clean ruthenium (0001) surface, HfCl4 adsorbed on a full inhibitor layer of trimethoxy(propyl)silane (bound by Si(nPr)(OMe)3 → SiC6H15O3* + ½ H2; 1.9 per nm²), less one molecule per cell,, lateral cell area: 1.57 nm² | optB88-vdW//r2SCAN+rVV10 (remark: not checked against measurements) | non-dissociative adsorption energy (negative if bound) -2.84 eV
amorphous InGaZnO4 (cooled at 270 K/ps), O atom (bonded to 2 In and 2 Zn; to 2 In and 1 Zn without the defect; 2.73 Å from the defect) at an O vacancy holding one H (charge -1; as H on metal; the missing O was bonded to 1 In, 1 Ga and 1 Zn; nearest metals Zn at 1.6 Å, In at 2.0 Å, Ga at 2.5 Å, Zn at 3.1 Å and Zn at 3.5 Å) | DFT-r2SCAN (remark: such values missed their lab check; a learned potential made the glass; it may ionize in a larger cell; metals trap two of the electrons, and in HSE06 such forms are almost never as stable as charge +1; includes a lasting rearrangement of the glass) | ¹⁷O QCC (C_Q) 1.10 MHz | electric field gradient asymmetry parameter 0.22
alpha-Al2O3 (R-3c), Cl substitutional on O next to a F substitutional on O, in the q = 0 charge state | DFT-r2SCAN (remark: such values missed their lab check, which had only other elements) | initial-state Al 2p core-level binding energy shift relative to the pristine crystal for an atom 1.3 Å from the defect center -0.42 eV | initial-state Al 2p core-level binding energy shift relative to the pristine crystal for an atom 2.1 Å from the defect center 0.17 eV | initial-state Al 2p core-level binding energy shift relative to the pristine crystal for an atom 2.7 Å from the defect center 0.13 eV | initial-state ΔBE(Al 2p) w.r.t. perfect crystal (one atom at r = 2.9 Å from defect center, 3rd highest value of 3 site types at this r) -0.59 eV | Al 2p BE shift vs. defect-free bulk in the initial-state approximation (single atom 2.9 Å from the defect centre, 2nd highest in value of 3 environments at this distance) 0.01 eV | initial-state ΔEB(Al 2p), defective minus perfect crystal, for a single atom 2.9 Å from the defect centre (highest signed value of 3 site types there) 0.33 eV
dissociative attachment process e + NiBr(NH2) → Br + Ni(NH2)⁻ in the gas phase | r2SCAN-D4//ωB97X-D3(BJ) (remark: not checked against measurements; a ground state's spin is unsure) | thermodynamic energy threshold E_thr at 0 K 3.06 eV
pair of neutral Li and Xe atoms in vacuum, state: lowest found, energy reference: free atoms | scalar-relativistic MP2 (remark: not checked against measurements) | two-body interaction energy at 1.5 Å separation 9.085 eV | two-body interaction energy at 1.6 Å separation 6.459 eV | two-body interaction energy at 1.8 Å separation 3.233 eV | two-body interaction energy at 2 Å separation 1.623 eV | two-body interaction energy at 2.2 Å separation 0.838 eV | two-body interaction energy at 2.4 Å separation 0.461 eV
cubic RuSi (Pm-3m), (100) facet, Ru atom 1.49 Å below the topmost atom on the Si-terminated side of a relaxed 17.5 Å thick (1×1) slab, other side Ru-terminated, cleaved between planes 1.46 Å apart | DFT-r2SCAN (remark: r2SCAN probably overstates the clean faces' magnetism) | vertical shift from the bulk lattice site (positive towards the vacuum) -0.01 Å | lateral atomic relaxation from the bulk-truncated position 0.00 Å | QTAIM atomic charge -0.88 e | shortest Ru-Si interatomic distance 2.505 Å
subsurface interstitial H under the Ir(111) surface, 1.7 H atoms/nm², most stable site up to 2.15 Å deep | rev-vdW-DF2 | H height above the topmost atoms of the clean surface -1.29 Å | H–Ir nearest-neighbour distance 1.64 Å | AIM atomic charge q_H -0.05 e
β-Si3N4 (0001) facet functionalized with NH2 at 6.0/nm² and NH at 6.0/nm², Mo atom (in C5MoO5; bonded to 5 C, and to N of the surface) of the adsorbed product of the step Mo(CO)6 → Mo(CO)5* + CO, coverage = 0.67/nm2 | r2SCAN on r2SCAN+rVV10 geometries (remark: the product may have lower forms) | net Bader charge of the molybdenum atom in the ground state 1.42 e | Bader atomic charge q(Mo) in the core-hole final state, hole charge counted 1.15 e | ΔN_Bader of the adsorbate (core-hole state minus ground state, overestimates charge transfer) 0.16
SiH(NMe2)3 adsorbed on bare Si0.5Ge0.5(100), with buckled dimers (p(2×2)), coverage 0.82 per nm², intact | ωB97M-V//r2SCAN+rVV10 (remark: the same calculation in r2SCAN+rVV10 missed its lab check; one random arrangement of the alloy) | E_ads (negative for stable adsorption) -2.05 eV
4H-SiC, B substitutional on Si next to interstitial H, 4H polytype, charge -1, spin 1/2, on the hexagonal site of Si, about C3v symmetry, nucleus: Si with 4 C at 1.88 to 1.91 Å, 3.09 Å from the atom with the most spin, mean of 6 alike | PBEsol on HSE06 geometries | atomic spin population (Voronoi partitioning) 0.020 electrons
one Cl atom filling a monovacancy 4.6 Å beneath the Ta(110) surface, chlorine relaxes away from the ideal site | BEEF-vdW on rescaled rev-vdW-DF2 geometries (remark: the same calculation in rev-vdW-DF2 missed its lab check on pure metals) | Cl-for-Ta substitutional energy with μ(Cl) = E(HCl, gas) − ½E(H2, gas) and μ(Ta) = E(solid Ta) per atom 2.65 eV
reaction SiHI3* → SiHI2* + I* on Si-terminated ZrSi2(021) (axes c < a < b) | harmonic transition-state theory on rev-vdW-DF2 (remark: this method missed its lab check on barriers; no saddle, as the path falls straight to the products) | base-10 logarithm of the forward reaction rate constant in s⁻¹ at 200 °C 11.4 | base-10 logarithm of the forward reaction rate constant in s⁻¹ at 300 °C 11.6 | base-10 logarithm of the forward reaction rate constant in s⁻¹ at 400 °C 11.7 | log10 kb (s⁻¹ per site, unit coverages) at 300 °C -3.6 | log10 of the fraction of gas-phase collisions with the surface that lead to reaction at 300 °C 0.0
N on Sb's site in free-standing monolayer antimonene (buckled honeycomb) | r2SCAN+rVV10 | thermodynamically stable charge state with the Fermi level at mid-gap 0.00 e
gas-phase reaction Al(C2H5)F2 → Al(C2H5)F + F | a collision-limit estimate on PBE0-D3(BJ) with Lindemann falloff (remark: not checked against measurements) | log10 of the upper-bound rate coefficient in s⁻¹ (300 °C, 100 Pa N2 buffer gas) -40.3
a-SiO2 surface, F surface density 4.1 nm⁻², lateral cell area of 1.45 nm² | r2SCAN+rVV10 (remark: one edge is a state of the slab's back; one patch of a glass that a learned potential made) | E_VBM − E_vac of the slab -9.01 eV | LUMO energy of the slab with respect to the vacuum level -2.44 eV
cubic CoSi2 (Fm-3m), freestanding 0.71-nm-thick (100)-oriented thin film, 5 atomic layers thick, Si-terminated top and bottom, top side covered with 7.1 ordered F adatoms per nm² | PBEsol on rescaled r2SCAN geometries (remark: not checked against measurements) | [E(slab + n F) − E(slab) − (n/2) E(F2)]/n without ZPE -4.13 eV
thermal AB-cycle ALD of WSi2 (A = WCl6, B = SiH3Cl) on Si-terminated tetragonal WSi2(112), doses: 10 Pa for 2 s then 100 Pa for 10 s, with 5 s purges | a mean-field microkinetic model on optB88-vdW//rev-vdW-DF2 (worse than guessing on published processes) (remark: this model missed its lab check; some by-products' volatility is assumed; saturation is unsure, as dense layers rebuild the surface; no growth of WSi2; that may be false, as this functional puts deposition too far uphill) | net Si gain per ALD cycle at a substrate temperature of 200 °C 0.00 atoms/nm² | net W gain per ALD cycle at a substrate temperature of 200 °C 0.00 atoms/nm²
tetragonal LuOs2Si2 (I4/mmm), cell and coordinates from the r²SCAN meta-GGA | HSE06 + Boltzmann transport with a constant mean free path (remark: the same calculation in r2SCAN missed its lab check) | 295 K ordinary Hall coeff. (low field, B along a, − for electrons, + for holes) 1.83 ×10⁻¹⁰ m³/C | normal Hall coefficient at 295 K in a weak magnetic field parallel to c (negative for n-type conduction) 2.64 ×10⁻¹⁰ m³/C | ordinary Hall effect (OHE) coefficient averaged over orientations at 295 K (weak field, negative for electrons) 2.10 ×10⁻¹⁰ m³/C
an isolated pair of neutral P and Os atoms, lowest electronic state found, relative to the separate atoms | scalar-relativistic CCSD(T) (remark: not checked against measurements; lacks spin-orbit coupling, which matters here) | two-body interaction energy at 1.5 Å separation 7.124 eV | two-body interaction energy at 1.6 Å separation 2.018 eV | two-body interaction energy at 1.8 Å separation -2.755 eV | two-body interaction energy at 2 Å separation -3.740 eV
transition state in the aqueous cleavage of the Si-Si bond of SiH(SiH3)2-SiH3 (a cluster model of silicon) by acid hydrolysis with H3O⁺, 3 further explicit waters, etchant at 1 mol/L, direct path with no adduct; at this point: Si-O forms, Si-Si breaks and 2 H transfers | B3LYP-D4/C-PCM | Si-Si bond distance (bond to the leaving group) 3.126 Å | imaginary frequency magnitude 785 cm^-1 | Si-O distance (forming bond) 1.845 Å | entering group–reaction centre–leaving group angle 178 °
gas-phase reaction ZrI(OMe)3 → ZrI(OMe)2 + OMe | a collision-limit estimate on PBE0-D3(BJ) (remark: not checked against measurements) | upper-limit estimate of log10(k∞ / s⁻¹) at T = 200 °C -31.0 | upper-limit estimate of log10(k∞ / s⁻¹) at T = 300 °C -22.1 | upper-limit estimate of log10(k∞ / s⁻¹) at T = 400 °C -15.9
Si dangling bond (backed by two Si and one O) with added H near the interface of La-doped HfO2/SiO2 on Si(001), 0.5 Å deep in Si, interface 1, top SiO2/Si(001) interface | DFT-HSE06 (remark: one site in one model; a lower structure may be missing; this method missed its lab check) | binding energy referenced to interstitial hydrogen 6.5 Å inside the silicon (positive when bound, Fermi level at the silicon valence band edge) 1.99 eV | Eb (relative to H_i at 6.5 Å depth in Si, EF = EV + Eg/2 of Si, positive if bound) 2.77 eV | energy cost of moving the bound H to an interstitial site 6.5 Å into the Si when the Fermi level lies at the Si conduction band minimum (CBM) 2.59 eV
cubic RuAl (Pm-3m), shear plane (110), shear direction [001], remaining stresses zero | DFT-r2SCAN (remark: this method missed its lab check; run without spin, though a magnetic state lies lower at the highest stress; in r2SCAN an instability sets in before the peak) | theoretical shear strength at the first true-stress peak 18.7 GPa | normalized ideal shear strength τ_max/G 0.140
gaseous CFCl3, name: trichlorofluoromethane | binary-encounter-Bethe (BEB) theory on Hartree-Fock orbitals with an ωB97M-V threshold | peak value of the total electron ionisation cross-section Q_ion 11.0 Å²